We ran r2SCAN meta-GGA on an O atom (bonded to 1 In, 1 Ga and 2 Zn; 2.48 Å from the defect) at interstitial H (charge -1; as a hydroxyl; nearest metals Zn at 2.4 Å, Zn at 2.5 Å, Ga at 2.5 Å, Zn at 2.9 Å and Zn at 3.1 Å) in non-crystalline InGaZnO4 formed by cooling at 270 kelvin per picosecond (remark: not checked against measurements; a learned potential made the glass; metals trap two of the electrons, and in HSE06 such forms are almost never as stable as charge +1; without the cell's charged background, about 0.2 eV higher per unit of positive charge; with the core hole its sign may differ) and found that its O 1s binding energy shift without final-state effects, relative to the O average in the defect-free film is 0.15 eV and its initial-state ΔBE(O 1s) vs. the same atom without the defect is 0.10 eV.